With RPBE on r²SCAN+rVV10 geometries, we obtain for isolated Mo atom on a suspended pristine 1H-WSe2 monolayer (remark: the same calculation in r2SCAN+rVV10 missed its lab check) a transition-state energy for penetration relative to the free atom of 0.66 eV.